Simulation summary

We ran DFT-PBEsol on zinc blende BeS (-1.5% uniaxial strain along [111]) and found that its longitudinal wave velocity of the polycrystalline aggregate is 8.847 km/s, its polycrystalline transverse sound velocity is 5.247 km/s and its ΘD (elastic) is 717.7 K.
When PtS [P42/mmc] (+1% uniaxial strain along [001], other dimensions held) is calculated with GFN1-xTB (tight binding) (remark: doubtful: it relaxed to a cell whose proportions differ from the given one's by over 8%), the strain energy is 1.442 meV atom⁻¹ and the uniaxial stress (tension positive) is 2.415 GPa.
When InBPSb [#160] (+3% biaxial strain in the (0001) plane, other dimensions held) is calculated with r2SCAN+rVV10, the hole effective mass (harmonic mean over directions) is 0.126 m_e, the strain energy is 21.01 meV atom⁻¹ and the direction-averaged in-plane stress σip (positive for tension) is 4.896 GPa.
When Cs3NaI4 [#221] is calculated with PET-OMAD-S (machine-learned potential), the ΘD (elastic) is 99.02 K.